HSE06 run on BeHfN2 (P3m1) finished: N_v*K* for holes (HSE06) = 1.1, smallest principal hole effective mass (HSE06) = 0.44 m₀, HSE06 hole effective mass along the heaviest direction = 1.35 m₀, minimum vertical separation between the two highest valence bands near the VBM (HSE06) = 0.08 eV, assured HSE06 complexity factor for holes = 1.1, assured HSE06 hole DOS effective mass = 0.60 m₀